{"compound": "HfZrV2Si4", "space_group": "Pmmm", "system": "same cell size and shape as HfZrTi2Si4", "method": "PBE", "density of states within about 0.2 eV of the Fermi level [states/eV per atom]": 0.654}
{"compound": "Ta4OsFe2Ir", "space_group": "R-3m", "system": "[0001] axis strained uniaxially by -1.2%", "method": "PW91", "density of states within about 0.2 eV of the Fermi level [states/eV per atom]": 0.810, "spin polarisation near the Fermi level [%]": 25.29, "largest spin moment on one atom [μB]": 1.834}
{"compound": "Cd3SnTe4", "space_group": "R3m", "system": "same cell size and shape as SnGe3Te4", "method": "LDA", "density of states within about 0.2 eV of the Fermi level [states/eV per atom]": 0.217}
{"compound": "L12 Pt3Ni", "space_group": "Pm-3m", "method": "LDA", "density of states within about 0.2 eV of the Fermi level [states/eV per atom]": 1.635, "mean Fermi velocity [10⁵ m/s]": 3.024, "shear modulus (Hill average) [GPa]": 100.9, "Young's modulus (Hill average) [GPa]": 271.4, "elastic constant C11 [GPa]": 388.6, "elastic constant C12 [GPa]": 242.7}
{"compound": "Co2Pt2PdNi", "space_group": "C2/m", "system": "at 3 GPa", "method": "LDA", "density of states within about 0.2 eV of the Fermi level [states/eV per atom]": 1.145, "spin polarisation near the Fermi level [%]": -53.76, "largest spin moment on one atom [μB]": 1.859}
{"compound": "Sc2RuBiO6", "space_group": "R3", "system": "+1.5% biaxial strain in the (0001) plane", "method": "r2SCAN", "density of states within about 0.2 eV of the Fermi level [states/eV per atom]": 0.449, "spin polarisation near the Fermi level [%]": -99.98, "largest spin moment on one atom [μB]": 0.826}
{"compound": "Co2PdFe", "space_group": "P21/m", "system": "-2.25% equibiaxial strain in (001)", "method": "r2SCAN", "density of states within about 0.2 eV of the Fermi level [states/eV per atom]": 0.816, "spin polarisation near the Fermi level [%]": -69.36, "largest spin moment on one atom [μB]": 2.899}
{"compound": "SrTaO2Se", "space_group": "P4/mmm", "method": "PW91", "density of states within about 0.2 eV of the Fermi level [states/eV per atom]": 0.309}